Calculated properties

Task: estimate the HSE06+D3(BJ) result for Nb2TaS6H3 in No. 8 (at the lattice parameters of TaNb2Se6H3).
Answer: theoretical Eg 2.36 eV

Task: estimate the HSE06 result for IrPrSi in No. 129.
Answer: theoretical Eg 0.00 eV

Q: What does r2SCAN give for VCa2AsO7 in No. 8 (uniaxial [100] strain of -0.5%)?
A: The theoretical Eg is 3.98 eV.

Q: What does HSE06 give for Sn2CaBr6 in No. 166?
A: The theoretical Eg is 2.82 eV.

Q: What does HSE06 give for ordered Mg0.5Cd0.25Zn0.25O in No. 160 (uniaxial [0001] strain of +3%)?
A: The theoretical Eg is 2.85 eV.

Task: estimate the r2SCAN result for ordered Cd0.5Zn0.5S in No. 31.
Answer: theoretical Eg 1.93 eV

Task: estimate the vdW-DF2 result for ordered Rb0.5K0.5PbSb in No. 99.
Answer: theoretical Eg 0.00 eV

Q: What does HISS give for MoSbBi in No. 139 (+1% (001) biaxial strain)?
A: The theoretical Eg is 0.00 eV.